DFT results

organosilicate glass (SiCOH) with CH3/Si = 1 (Si$_{22}$C$_{22}$O$_{33}$H$_{66}$ model), one CO2 molecule / transition-state theory on r2SCAN on r2SCAN+rVV10 geometries (remark: not checked against measurements; the glass is a bond-switching model; uncertain by an order of magnitude or more; a real film may be far more permeable; in some cells a lower path may be missing, or one of the path's saddles is unconfirmed, so the barrier may be too low, or the gas only turns or shifts at the saddle) / 5-cell median of log₁₀ permeability at 25 °C in the dilute limit, with permeability in mol·m/(m²·s·Pa) -20.8 / 5-cell median of log₁₀ permeability at 200 °C in the dilute limit, with permeability in mol·m/(m²·s·Pa) -18.6 / 5-cell median of log₁₀ permeability at 400 °C in the dilute limit, with permeability in mol·m/(m²·s·Pa) -17.4
organosilicate glass (SiCOH) with two methyl groups to three Si (modelled as Si27C18O45H54), one Cl2 molecule / transition-state theory on PBE0-D3(BJ) on r2SCAN+rVV10 geometries (remark: not checked against measurements; the glass is a bond-switching model; for the intact gas, which may also react with the glass; uncertain by an order of magnitude or more; a real film may be far more permeable; in some cells a lower path may be missing, or the top is approximate, as no saddle converged, or what the saddle joins is unconfirmed) / 5-cell median of log₁₀ permeability at 200 °C in the dilute limit, with permeability in mol·m/(m²·s·Pa) -20.1 / 5-cell median of log₁₀ permeability at 400 °C in the dilute limit, with permeability in mol·m/(m²·s·Pa) -18.7
densified amorphous SiO2, one H2O molecule / transition-state theory on rev-vdW-DF2 on r2SCAN+rVV10 geometries (remark: not checked against measurements; the glass is a bond-switching model; may hold only below about 10^5 Pa; uncertain by an order of magnitude or more; a real film may be far more permeable; in some cells a lower path may be missing) / 5-cell median of log₁₀ permeability at 25 °C in the dilute limit, with permeability in mol·m/(m²·s·Pa) -32.2
amorphous carbon-doped silicon oxide (SiCOH) with a methyl/Si molar ratio of one third (represented by Si$_{30}$C$_{10}$O$_{55}$H$_{30}$), one HF molecule, in the limiting constriction of one cell, whose centre lies 2.5 Å from the nearest atom of the undistorted network, shortest contact 2.26 Å for H···O / transition-state theory on r2SCAN+rVV10 (remark: not checked against measurements; the glass is a bond-switching model; may hold only below about 10^3 Pa; a lower path may be missing; uncertain by an order of magnitude or more; a real film may be far more permeable) / log10 permeability coefficient (mol m⁻¹ s⁻¹ Pa⁻¹) for that cell at 25 °C, dilute gas -9.4
amorphous carbon hydrogenated to 36 at.% H (model composition C$_{96}$H$_{54}$), one He atom, in the limiting constriction of one cell, whose centre lies 1.75 Å from the nearest atom of the undistorted network, shortest contact 1.84 Å for He···H / transition-state theory on r2SCAN+rVV10 (remark: not checked against measurements; the glass is a bond-switching model; uncertain by an order of magnitude or more; a real film may be far more permeable) / log10 permeability coefficient (mol m⁻¹ s⁻¹ Pa⁻¹) for that cell at 25 °C, dilute gas -17.0 / log10 permeability coefficient (mol m⁻¹ s⁻¹ Pa⁻¹) for that cell at 200 °C, dilute gas -15.4 / log10 permeability coefficient (mol m⁻¹ s⁻¹ Pa⁻¹) for that cell at 400 °C, dilute gas -14.5
Al$_{2}$SiO$_{5}$ (amorphous), one He atom / transition-state theory on PBE0-D3(BJ) on r2SCAN+rVV10 geometries (remark: not checked against measurements; a learned potential made the glass; uncertain by an order of magnitude or more; a real film may be far more permeable) / 5-cell median of log₁₀ permeability at 25 °C in the dilute limit, with permeability in mol·m/(m²·s·Pa) -29.6 / 5-cell median of log₁₀ permeability at 200 °C in the dilute limit, with permeability in mol·m/(m²·s·Pa) -23.6 / 5-cell median of log₁₀ permeability at 400 °C in the dilute limit, with permeability in mol·m/(m²·s·Pa) -20.5 / 5-cell median of log₁₀ permeability at 900 °C in the dilute limit, with permeability in mol·m/(m²·s·Pa) -17.4
a-SiOC (9 at.% C, H-free, Si$_{42}$C$_{10}$O$_{64}$ supercell), one triplet O2 molecule / transition-state theory on PBE0-D3(BJ) on r2SCAN+rVV10 geometries (remark: not checked against measurements; the glass is a bond-switching model; the search can miss sites where the gas takes an electron or reacts; uncertain by an order of magnitude or more; a real film may be far more permeable; in some cells the barrier is only a lower bound for its path) / 5-cell median of log₁₀ permeability at 25 °C in the dilute limit, with permeability in mol·m/(m²·s·Pa) -23.2 / 5-cell median of log₁₀ permeability at 200 °C in the dilute limit, with permeability in mol·m/(m²·s·Pa) -20.2 / 5-cell median of log₁₀ permeability at 400 °C in the dilute limit, with permeability in mol·m/(m²·s·Pa) -18.6 / 5-cell median of log₁₀ permeability at 900 °C in the dilute limit, with permeability in mol·m/(m²·s·Pa) -16.8
amorphous Si$_{46}$N$_{32}$C$_{26}$H$_{28}$ (SiCN:H, [H] = 21 at.%), one NH3 molecule / transition-state theory on PBE0-D3(BJ) on r2SCAN+rVV10 geometries (remark: not checked against measurements; the glass is a bond-switching model; for the intact gas, which may also react with the glass; uncertain by an order of magnitude or more; a real film may be far more permeable; in some cells one of the path's saddles is unconfirmed, so the barrier may be too low, or a lower path may be missing, or counted from a lower form of the glass) / 5-cell median of log₁₀ permeability at 200 °C in the dilute limit, with permeability in mol·m/(m²·s·Pa) -35.5 / 5-cell median of log₁₀ permeability at 400 °C in the dilute limit, with permeability in mol·m/(m²·s·Pa) -29.7
amorphous Si$_{36}$N$_{22}$C$_{28}$H$_{54}$ (SiCN:H, [H] = 39 at.%), one HCl molecule, at the bottleneck of one simulation cell, centered 0.97 Å from the nearest atom of the unperturbed glass, shortest guest–host contact H···H 1.86 Å / transition-state theory on r2SCAN+rVV10 (remark: not checked against measurements; the glass is a bond-switching model; for the intact gas, which may also react with the glass; the gas reacts beyond the saddle; one of the path's saddles is unconfirmed, so the barrier may be too low; the top is approximate, as no saddle converged; uncertain by an order of magnitude or more; a real film may be far more permeable) / log10 permeability coefficient (mol m⁻¹ s⁻¹ Pa⁻¹) for that cell at 200 °C, dilute gas -22.6 / log10 permeability coefficient (mol m⁻¹ s⁻¹ Pa⁻¹) for that cell at 400 °C, dilute gas -20.2
Ta$_{2}$O$_{5}$ (amorphous), one H2 molecule / transition-state theory on r2SCAN on r2SCAN+rVV10 geometries (remark: not checked against measurements; a learned potential made the glass; uncertain by an order of magnitude or more; a real film may be far more permeable; in some cells a lower path may be missing, or the top is approximate, as no saddle converged) / 5-cell median of log₁₀ permeability at 25 °C in the dilute limit, with permeability in mol·m/(m²·s·Pa) -35.6 / 5-cell median of log₁₀ permeability at 200 °C in the dilute limit, with permeability in mol·m/(m²·s·Pa) -27.5 / 5-cell median of log₁₀ permeability at 400 °C in the dilute limit, with permeability in mol·m/(m²·s·Pa) -23.4
fluorosilicate glass (SiOF) with 7 atomic percent fluorine (model composition Si$_{36}$F$_{8}$O$_{68}$), one Ar atom, at the bottleneck found in one amorphous cell, encircled by 8 Si and 8 O atoms, centered 1.76 Å from the closest unperturbed network atom, Ar and F making the closest contact at 2.62 Å / transition-state theory on r2SCAN+rVV10 (remark: not checked against measurements; the glass is a bond-switching model; uncertain by an order of magnitude or more; a real film may be far more permeable) / log10 permeability coefficient (mol m⁻¹ s⁻¹ Pa⁻¹) for that cell at 200 °C, dilute gas -24.3 / log10 permeability coefficient (mol m⁻¹ s⁻¹ Pa⁻¹) for that cell at 400 °C, dilute gas -21.3 / log10 permeability coefficient (mol m⁻¹ s⁻¹ Pa⁻¹) for that cell at 900 °C, dilute gas -18.2
SiOCN (amorphous, 11 at% H, model formula Si$_{40}$O$_{40}$N$_{18}$C$_{10}$H$_{14}$), one Ar atom / transition-state theory on r2SCAN on r2SCAN+rVV10 geometries (remark: not checked against measurements; the glass is a bond-switching model; uncertain by an order of magnitude or more; a real film may be far more permeable) / 5-cell median of log₁₀ permeability at 200 °C in the dilute limit, with permeability in mol·m/(m²·s·Pa) -27.8 / 5-cell median of log₁₀ permeability at 400 °C in the dilute limit, with permeability in mol·m/(m²·s·Pa) -23.7
a-SiC:H with 42 at.% H (modeled as Si$_{40}$C$_{44}$H$_{60}$), one CH4 molecule, at the bottleneck of one simulation cell, centered 1.55 Å from the nearest atom of the unperturbed glass, shortest guest–host contact H···H 1.59 Å / transition-state theory on r2SCAN+rVV10 (remark: not checked against measurements; the glass is a bond-switching model; uncertain by an order of magnitude or more; a real film may be far more permeable) / log10 permeability coefficient (mol m⁻¹ s⁻¹ Pa⁻¹) for that cell at 25 °C, dilute gas -44.7 / log10 permeability coefficient (mol m⁻¹ s⁻¹ Pa⁻¹) for that cell at 200 °C, dilute gas -33.9 / log10 permeability coefficient (mol m⁻¹ s⁻¹ Pa⁻¹) for that cell at 400 °C, dilute gas -28.3
OSG (SiCOH) with a Si-CH$_{2}$-Si to Si-O-Si ratio of 1:3 (Si$_{32}$C$_{16}$O$_{48}$H$_{32}$ cell), one NH3 molecule / transition-state theory on PBE0-D3(BJ) on r2SCAN+rVV10 geometries (remark: not checked against measurements; the glass is a bond-switching model; uncertain by an order of magnitude or more; a real film may be far more permeable; in some cells a lower path may be missing, or the top is approximate, as no saddle converged, or what the saddle joins is unconfirmed) / 5-cell median of log₁₀ permeability at 200 °C in the dilute limit, with permeability in mol·m/(m²·s·Pa) -18.8 / 5-cell median of log₁₀ permeability at 400 °C in the dilute limit, with permeability in mol·m/(m²·s·Pa) -17.5
amorphous HfSiO4, one Ne atom, at one cell's bottleneck, in a ring of 4 Hf, 2 Si and 6 O atoms, centred 1.99 Å from the nearest atom of the undisturbed glass, closest contact Ne to O 2.41 Å / transition-state theory on r2SCAN+rVV10 (remark: not checked against measurements; a learned potential made the glass; uncertain by an order of magnitude or more; a real film may be far more permeable) / log10 permeability coefficient (mol m⁻¹ s⁻¹ Pa⁻¹) for that cell at 25 °C, dilute gas -21.3 / log10 permeability coefficient (mol m⁻¹ s⁻¹ Pa⁻¹) for that cell at 200 °C, dilute gas -18.6 / log10 permeability coefficient (mol m⁻¹ s⁻¹ Pa⁻¹) for that cell at 400 °C, dilute gas -17.1 / log10 permeability coefficient (mol m⁻¹ s⁻¹ Pa⁻¹) for that cell at 900 °C, dilute gas -15.6
phosphosilicate glass with one P to eight Si (modelled as Si32P4O74), one NO molecule / transition-state theory on r2SCAN+rVV10 (remark: not checked against measurements; the glass is a bond-switching model; the search can miss sites where the gas takes an electron or reacts; uncertain by an order of magnitude or more; a real film may be far more permeable) / 5-cell median of log₁₀ permeability at 25 °C in the dilute limit, with permeability in mol·m/(m²·s·Pa) -25.3 / 5-cell median of log₁₀ permeability at 200 °C in the dilute limit, with permeability in mol·m/(m²·s·Pa) -21.6 / 5-cell median of log₁₀ permeability at 400 °C in the dilute limit, with permeability in mol·m/(m²·s·Pa) -19.8 / 5-cell median of log₁₀ permeability at 900 °C in the dilute limit, with permeability in mol·m/(m²·s·Pa) -17.8
borophosphosilicate glass with three B and two P to 14 Si (modelled as Si28B6P4O75), one NO molecule, at one cell's bottleneck, in a ring of 5 Si, 1 B, 1 P and 7 O atoms, centred 2.21 Å from the nearest atom of the undisturbed glass, closest contact N to B 2.52 Å / transition-state theory on r2SCAN+rVV10 (remark: not checked against measurements; the glass is a bond-switching model; the search can miss sites where the gas takes an electron or reacts; uncertain by an order of magnitude or more; a real film may be far more permeable) / log10 permeability coefficient (mol m⁻¹ s⁻¹ Pa⁻¹) for that cell at 25 °C, dilute gas -22.7 / log10 permeability coefficient (mol m⁻¹ s⁻¹ Pa⁻¹) for that cell at 200 °C, dilute gas -20.0 / log10 permeability coefficient (mol m⁻¹ s⁻¹ Pa⁻¹) for that cell at 400 °C, dilute gas -18.5 / log10 permeability coefficient (mol m⁻¹ s⁻¹ Pa⁻¹) for that cell at 900 °C, dilute gas -16.9
SiBCN (amorphous, 8 at% H, model formula Si$_{28}$B$_{24}$N$_{54}$C$_{8}$H$_{10}$), one CH4 molecule / transition-state theory on rev-vdW-DF2 on r2SCAN+rVV10 geometries (remark: not checked against measurements; the glass is a bond-switching model; may hold only below about 10^5 Pa; for the intact gas, which may also react with the glass; uncertain by an order of magnitude or more; a real film may be far more permeable) / 5-cell median of log₁₀ permeability at 25 °C in the dilute limit, with permeability in mol·m/(m²·s·Pa) -53.0
H$_{12}$Si$_{108}$ model of a-Si:H with 10% H, one HF molecule, at the bottleneck of one cell, ring of 10 Si atoms, centered 2.02 Å from the nearest atom of the unperturbed glass, shortest H–Si distance 2.22 Å / transition-state theory on r2SCAN+rVV10 (remark: not checked against measurements; a learned potential made the glass; bonds of the glass change; for the intact gas, which may also react with the glass; another electronic state may be lower; one of the path's saddles is unconfirmed, so the barrier may be too low; uncertain by an order of magnitude or more; a real film may be far more permeable) / log10 permeability coefficient (mol m⁻¹ s⁻¹ Pa⁻¹) for that cell at 25 °C, dilute gas -53.7 / log10 permeability coefficient (mol m⁻¹ s⁻¹ Pa⁻¹) for that cell at 200 °C, dilute gas -39.2 / log10 permeability coefficient (mol m⁻¹ s⁻¹ Pa⁻¹) for that cell at 400 °C, dilute gas -31.9